DFT-PBE run on Sn2Si3C2Ge3 in P1, neutral Si vacancy (site 2 of 3), 30-atom cell finished: largest displacement magnitude among host-lattice atoms = 0.549 angstrom
DFT (LDA) run on Sn₃Ge₈C in Pm, No. 6, neutral H in an interstitial position, supercell of 24 atoms finished: largest displacement magnitude among host-lattice atoms = 1.436 angstrom
DFT-PBEsol run on In₈PSb₇ in P1, No. 1, neutral P interstitial, supercell of 32 atoms finished: largest displacement magnitude among host-lattice atoms = 1.664 angstrom
DFT-PBE run on SrLiN in P4₂/mmc, No. 131, neutral N interstitial, supercell of 24 atoms finished: largest displacement magnitude among host-lattice atoms = 0.630 angstrom
DFT-PBEsol run on Al₉CuAgIr in P4mm, No. 99, neutral C in an interstitial position, supercell of 24 atoms finished: largest displacement magnitude among host-lattice atoms = 0.564 angstrom
DFT (r2SCAN) run on TiZr₂HfN₄ in R3m, No. 160, neutral B in an interstitial position, supercell of 32 atoms finished: largest displacement magnitude among host-lattice atoms = 0.492 angstrom
DFT (LDA) run on NbTaO₅ in Pm, No. 6, neutral Ta interstitial, supercell of 28 atoms finished: largest displacement magnitude among host-lattice atoms = 0.878 angstrom
DFT-PBEsol run on fcc Ir, neutral Ir interstitial, supercell of 27 atoms finished: largest displacement magnitude among host-lattice atoms = 0.371 angstrom
DFT-PBE run on HfTi2N3 in P-3m1, neutral B interstitial, 24-atom cell finished: largest displacement magnitude among host-lattice atoms = 0.460 angstrom
DFT (LDA) run on ZnCdO₂ in P4̄m2, No. 115, neutral Zn interstitial, supercell of 32 atoms finished: largest displacement magnitude among host-lattice atoms = 0.214 angstrom
DFT-PBE run on theta-Al₂O₃, neutral Li in an interstitial position, supercell of 30 atoms finished: largest displacement magnitude among host-lattice atoms = 0.245 angstrom
DFT (r2SCAN) run on A15 Ta₃Ge, neutral C in an interstitial position, supercell of 32 atoms finished: largest displacement magnitude among host-lattice atoms = 0.525 angstrom
PBE+D3(BJ) run on SnTi₂TaSe₈ in P2/m, No. 10, neutral Li in an interstitial position, supercell of 24 atoms finished: largest displacement magnitude among host-lattice atoms = 0.189 angstrom
DFT (LDA) run on Pt₂NbSi₃ in Pmc2₁, No. 26, neutral Nb interstitial, supercell of 24 atoms finished: largest displacement magnitude among host-lattice atoms = 1.464 angstrom
DFT-PBEsol run on bixbyite Sc₂O₃, neutral Sc interstitial, supercell of 40 atoms finished: largest displacement magnitude among host-lattice atoms = 0.605 angstrom
DFT (LDA) run on HgCdSSe in P3m1, No. 156, neutral Se interstitial, supercell of 36 atoms finished: largest displacement magnitude among host-lattice atoms = 1.337 angstrom
rev-vdW-DF2 run on beta-MgCl₂, neutral Cu in an interstitial position, supercell of 27 atoms finished: largest displacement magnitude among host-lattice atoms = 0.120 angstrom
DFT (r2SCAN) run on AlMoB MAB phase in Cmcm, No. 63, neutral Mo-on-Al antisite defect, supercell of 30 atoms finished: largest displacement magnitude among host-lattice atoms = 0.059 angstrom
DFT (r2SCAN) run on AlInSb₂ in P3m1, No. 156, neutral In interstitial, supercell of 36 atoms finished: largest displacement magnitude among host-lattice atoms = 0.115 angstrom
DFT-PBEsol run on fluorite-type SrF₂, neutral F interstitial, supercell of 24 atoms finished: largest displacement magnitude among host-lattice atoms = 0.076 angstrom
DFT-PBEsol run on HfZr3O8 in P-4m2, neutral O vacancy (site 4 of 4), 48-atom cell finished: largest displacement magnitude among host-lattice atoms = 0.089 angstrom
DFT-PBEsol run on GeSi₂C₂Sn in P3m1, No. 156, neutral O in an interstitial position, supercell of 24 atoms finished: largest displacement magnitude among host-lattice atoms = 0.544 angstrom
DFT-PBEsol run on GeSi₇ in P4̄3m, No. 215, neutral Si interstitial, supercell of 32 atoms finished: largest displacement magnitude among host-lattice atoms = 0.110 angstrom
DFT-PBEsol run on AlGaO₃ in R3̄, No. 148, neutral O interstitial, supercell of 40 atoms finished: largest displacement magnitude among host-lattice atoms = 0.725 angstrom
DFT-PBEsol run on D019 WCo3 in P63/mmc, neutral B interstitial, 24-atom cell finished: largest displacement magnitude among host-lattice atoms = 0.126 angstrom
DFT-PBEsol run on Ga₅BAs₆ in P3m1, No. 156, neutral Li in an interstitial position, supercell of 48 atoms finished: largest displacement magnitude among host-lattice atoms = 0.627 angstrom
DFT (LDA) run on chalcopyrite GaCuSe₂, neutral Cu interstitial, supercell of 32 atoms finished: largest displacement magnitude among host-lattice atoms = 0.234 angstrom
DFT-PBE run on TiHfC₂ in R3̄m, No. 166, neutral H in an interstitial position, supercell of 28 atoms finished: largest displacement magnitude among host-lattice atoms = 0.105 angstrom
DFT-PBEsol run on AlGaIn₂O₆ in P6̄m2, No. 187, neutral missing O atom (next to 1 Al), supercell of 30 atoms finished: largest displacement magnitude among host-lattice atoms = 0.167 angstrom
DFT-PBE run on Ge₃SiO₈ in C2, No. 5, neutral Ge interstitial, supercell of 24 atoms finished: largest displacement magnitude among host-lattice atoms = 1.650 angstrom
DFT (r2SCAN) run on L11 CuNi in R3̄m, No. 166, neutral H in an interstitial position, supercell of 32 atoms finished: largest displacement magnitude among host-lattice atoms = 0.046 angstrom
DFT-PBEsol run on Ti₂PbBaO₆ in Pmm2, No. 25, neutral H in an interstitial position, supercell of 30 atoms finished: largest displacement magnitude among host-lattice atoms = 0.310 angstrom